monoclinic HfO2 [P21/c], Ba on Hf's site next to interstitial H, charge 0, spin 1/2, about C1 symmetry, nucleus: Hf with 8 O at 2.04 to 2.88 Å, 2.15 Å from the atom with the most spin
functional: DFT-HSE06
remark: this charge is never the stable one
net spin on the atom (in its Voronoi cell): -0.007 electrons
net p spin on the atom (in its PAW sphere): -0.001 electrons
net d spin on the atom (in its PAW sphere): -0.006 electrons

4H-SiC, (B_{C}–P_{C}) defect complex, 4H polytype, charge +1, spin 1/2, on the quasi-cubic site of C and the quasi-cubic site of C, about C1 symmetry, nucleus: Si with 4 C at 1.88 to 1.90 Å, 4.76 Å from the atom with the most spin
functional: PBEsol on HSE06 geometries
net spin on the atom (in its Voronoi cell): 0.013 electrons